First-principles data

crystal  case  theory  remark  result
the aqueous cleavage of the Si-O bond of Si-OH at a corner of the cage Si4O6, whose other corners bear H (a cluster model of SiO2) by acid hydrolysis with H3O⁺  3 further explicit waters, etchant at 1 mol/L, associative path  LC-ωPBE-D3(BJ)/SMD//B3LYP-D4  this method missed its lab check; probably too high, as the hydronium must stay beside the bond  relative Gibbs energy of intermediate 3 (adduct, 25 °C, separated reactants = 0) 61.0 kJ mol⁻¹; ΔG_TS4 relative to the sum of the isolated reactants (Si-O scission, T = 25 °C) 72.2 kJ mol⁻¹; Gibbs free energy of the product complex relative to the separated reactants at 25 °C 34.5 kJ mol⁻¹
aqueous-phase attack of the HF2⁻ ion that cleaves the Si–N bond of Si(NH2)2F-NHSiH3 (a cluster representing silicon nitride)  extra explicit waters: 6, etchant: 1 M, mechanism: associative  ωB97M-V/SMD//B3LYP-D4  this method missed its lab check  relative Gibbs energy of intermediate 3 (adduct, 25 °C, separated reactants = 0) -44.9 kJ mol⁻¹; Gibbs free energy of the fourth transition state (2 H transfers) relative to the separated reactants at 25 °C -7.3 kJ mol⁻¹; Gibbs free energy of the fourth intermediate (adduct) relative to the separated reactants at 25 °C -19.9 kJ mol⁻¹; Gibbs energy at 25 °C of the fifth transition state, in which the silicon–nitrogen bond breaks, measured from the separate reactants -1.7 kJ mol⁻¹
aqueous-phase reaction of H3PO4, aided by H3O⁺, with the silicon nitride model compound Si(NHSiH3)(NH2)2-NHSiH3 to break the Si–N bond  reactants plus 3 explicit H2O, preformed etchant complex conc. 1 M, associative mechanism  LC-ωPBE-D3(BJ)/SMD//B3LYP-D4  this method missed its lab check  relative Gibbs energy of intermediate 3 (adduct, 25 °C, separated reactants = 0) -70.9 kJ mol⁻¹; ΔG_TS4 relative to the sum of the isolated reactants (Si-N scission, T = 25 °C) -49.3 kJ mol⁻¹; Gibbs free energy of the product complex relative to the separated reactants at 25 °C -127.9 kJ mol⁻¹